Simulation summary

formula, symmetry, system, method, result
rhombohedral Co2Ir3, R-3m, "(10-11) slab, 4.6 Å slab", r2SCAN meta-GGA, mean nearest-neighbor separation 2.471 Å; z_max − z_min of the slab's atomic positions 3.638 Å; minimum distance between any two atoms 2.435 Å
Nb4CrN5, I4/m, "(100) surface, 13.7 Å film", GGA-PBEsol, mean nearest-neighbor separation 2.059 Å; z_max − z_min of the slab's atomic positions 13.03 Å; minimum distance between any two atoms 1.930 Å
ScRuNiZn, F-43m, "(110) surface, 8.6 Å film", r2SCAN meta-GGA, mean nearest-neighbor separation 2.556 Å; z_max − z_min of the slab's atomic positions 6.872 Å; minimum distance between any two atoms 2.523 Å
foordite tin niobate, -, "(001) slab, 5.6 Å slab", HSE06 hybrid DFT, mean nearest-neighbor separation 1.886 Å; z_max − z_min of the slab's atomic positions 5.711 Å; minimum distance between any two atoms 1.718 Å
MgNi4P2, R-3m, "(11-20) surface, 5.6 Å film", r2SCAN meta-GGA, mean nearest-neighbor separation 2.223 Å; z_max − z_min of the slab's atomic positions 4.029 Å; minimum distance between any two atoms 2.127 Å
orthorhombic Sr2SnO4 (strontium orthostannate), Cmce, "(110) slab, 10.4 Å slab", HSE06 hybrid DFT, mean nearest-neighbor separation 2.129 Å; z_max − z_min of the slab's atomic positions 9.644 Å; minimum distance between any two atoms 1.969 Å
SrVO3, P21/m, "(010) surface, 4.0 Å film", HSE06 hybrid DFT, mean nearest-neighbor separation 1.877 Å; z_max − z_min of the slab's atomic positions 2.117 Å; minimum distance between any two atoms 1.705 Å
trigonal In2VZr3C2, P3m1, "(11-20) slab, 4.9 Å slab", r2SCAN meta-GGA, mean nearest-neighbor separation 2.319 Å; z_max − z_min of the slab's atomic positions 3.290 Å; minimum distance between any two atoms 1.953 Å
tetragonal Nb2S, P4/nmm, "(100) slab, 6.7 Å slab", r2SCAN meta-GGA, mean nearest-neighbor separation 2.516 Å; z_max − z_min of the slab's atomic positions 5.152 Å; minimum distance between any two atoms 2.446 Å
trigonal Mo4W2Nb3, P-3m1, "(10-10) slab, 11.7 Å slab", r2SCAN meta-GGA, mean nearest-neighbor separation 2.658 Å; z_max − z_min of the slab's atomic positions 10.26 Å; minimum distance between any two atoms 2.482 Å
orthorhombic RuWO4, Cmmm, "(100) slab, 10.2 Å slab", r2SCAN meta-GGA, mean nearest-neighbor separation 1.922 Å; z_max − z_min of the slab's atomic positions 9.749 Å; minimum distance between any two atoms 1.791 Å
rhombohedral V2O3 (vanadium(III) oxide), R-3, "(11-20) slab, 7.2 Å slab", GGA-PBEsol, mean nearest-neighbor separation 1.872 Å; z_max − z_min of the slab's atomic positions 6.625 Å; minimum distance between any two atoms 1.695 Å
Zr2VN3, Immm, "(010) surface, 8.9 Å film", GGA-PBEsol, mean nearest-neighbor separation 2.132 Å; z_max − z_min of the slab's atomic positions 6.818 Å; minimum distance between any two atoms 2.041 Å
tetragonal Pd3Zr, I4/mmm, "(100) slab, 4.0 Å slab", r2SCAN meta-GGA, mean nearest-neighbor separation 2.688 Å; z_max − z_min of the slab's atomic positions 2.026 Å; minimum distance between any two atoms 2.661 Å
K4HgP2, R-3m, "(11-20) surface, 8.4 Å film", r2SCAN meta-GGA, mean nearest-neighbor separation 2.844 Å; z_max − z_min of the slab's atomic positions 5.638 Å; minimum distance between any two atoms 2.388 Å
trigonal Ga3InN2As2, P3m1, "(11-20) slab, 7.2 Å slab", GGA-PBEsol, mean nearest-neighbor separation 2.115 Å; z_max − z_min of the slab's atomic positions 7.023 Å; minimum distance between any two atoms 1.836 Å
orthorhombic AgPd4, Immm, "(010) slab, 7.8 Å slab", r2SCAN meta-GGA, mean nearest-neighbor separation 2.724 Å; z_max − z_min of the slab's atomic positions 6.195 Å; minimum distance between any two atoms 2.685 Å
orthorhombic Ti2PbO5, Pmmn, "(100) slab, 9.3 Å slab", HSE06 hybrid DFT, mean nearest-neighbor separation 1.865 Å; z_max − z_min of the slab's atomic positions 7.761 Å; minimum distance between any two atoms 1.669 Å
tetragonal Al5CoMn4, P4/mmm, "(110) slab, 7.8 Å slab", r2SCAN meta-GGA, mean nearest-neighbor separation 2.570 Å; z_max − z_min of the slab's atomic positions 6.048 Å; minimum distance between any two atoms 2.402 Å
trigonal Hf2YN3, P-3m1, "(11-20) slab, 8.1 Å slab", r2SCAN meta-GGA, mean nearest-neighbor separation 2.174 Å; z_max − z_min of the slab's atomic positions 7.240 Å; minimum distance between any two atoms 2.064 Å
tetragonal CuIr2Nb, I4/mmm, "(100) slab, 3.9 Å slab", r2SCAN meta-GGA, mean nearest-neighbor separation 2.608 Å; z_max − z_min of the slab's atomic positions 2.162 Å; minimum distance between any two atoms 2.589 Å
hexagonal Ga2Ir, P-62m, "(10-10) slab, 18.4 Å slab", r2SCAN meta-GGA, mean nearest-neighbor separation 2.550 Å; z_max − z_min of the slab's atomic positions 16.82 Å; minimum distance between any two atoms 2.479 Å
tetragonal Al4CuIr3, P4/mmm, "(110) slab, 4.2 Å slab", r2SCAN meta-GGA, mean nearest-neighbor separation 2.547 Å; z_max − z_min of the slab's atomic positions 2.172 Å; minimum distance between any two atoms 2.507 Å
tetragonal ZnZrSc4, P4/mmm, "(110) slab, 4.5 Å slab", r2SCAN meta-GGA, mean nearest-neighbor separation 2.869 Å; z_max − z_min of the slab's atomic positions 2.095 Å; minimum distance between any two atoms 2.741 Å
orthorhombic Mo8W3Ta, Immm, "(001) slab, 4.7 Å slab", r2SCAN meta-GGA, mean nearest-neighbor separation 2.603 Å; z_max − z_min of the slab's atomic positions 2.972 Å; minimum distance between any two atoms 2.514 Å
Ti3NbFe2, P4/mmm, "(110) surface, 10.4 Å film", r2SCAN meta-GGA, mean nearest-neighbor separation 2.511 Å; z_max − z_min of the slab's atomic positions 8.490 Å; minimum distance between any two atoms 2.333 Å
monoclinic BiBr3 (bismuth tribromide), P2_1/c, "2D slab, thickness of 2 layers", r2SCAN+D3(BJ), mean nearest-neighbor separation 2.877 Å; thickness between the outermost atoms 9.808 Å; mean spacing of neighbouring layers 6.465 Å
monoclinic WSSe, Pm, "2D slab, 1-layer slab", r2SCAN+D3(BJ), mean nearest-neighbor separation 2.444 Å; thickness between the outermost atoms 3.362 Å; a 3.235 Å; lattice parameter b 5.598 Å
half-Heusler PdMgSb, -, "(110) slab, 11.1 Å slab", r2SCAN meta-GGA, mean nearest-neighbor separation 2.655 Å; z_max − z_min of the slab's atomic positions 9.037 Å; minimum distance between any two atoms 2.583 Å
cubic GaPtCoMn, F-43m, "(110) slab, 8.4 Å slab", GGA-PBEsol, mean nearest-neighbor separation 2.499 Å; z_max − z_min of the slab's atomic positions 6.558 Å; minimum distance between any two atoms 2.394 Å
rhombohedral ScRbS2, R-3m, "(11-20) slab, 7.6 Å slab", HSE06 hybrid DFT, mean nearest-neighbor separation 2.685 Å; z_max − z_min of the slab's atomic positions 6.785 Å; minimum distance between any two atoms 2.425 Å
Ag6Cu, R-3m, "(11-20) surface, 7.1 Å film", r2SCAN meta-GGA, mean nearest-neighbor separation 2.717 Å; z_max − z_min of the slab's atomic positions 5.682 Å; minimum distance between any two atoms 2.383 Å